Computed values

* Ca6N3IBr2 [P-3m1]: r2SCAN elastic modulus c11 126 GPa, elastic modulus c12 37.1 GPa, elastic modulus c13 25.6 GPa, elastic modulus c33 106 GPa, elastic modulus c44 32.1 GPa, elastic modulus c14 -3.6 GPa
* Cu2TiSn [P63/mmc]: r2SCAN bare plasma frequency ωpl 1.96 eV, root-mean-square Fermi velocity 2.70 ×10⁵ m/s, resistivity–mean free path product (ρλ) 37.3 ×10⁻¹⁶ Ω m², min. plasma freq. 1.86 eV, Drude plasma energy (maximum over directions) 2.13 eV, resistivity scaling figure of merit ρλ for the best axis 30.8 ×10⁻¹⁶ Ω m²